Ca2SnS4 (Pnma): theory against experiment

Density. Calculations give 2.89 g/cm³ with r²SCANh, 2.87 g/cm³ with HSE06 hybrid DFT, 2.89 g/cm³ with r2SCAN meta-GGA and 2.94 g/cm³ with r²SCAN+rVV10. Measurements give 2.9256 g/cm³ (orthorhombic, calculated from X-ray cell).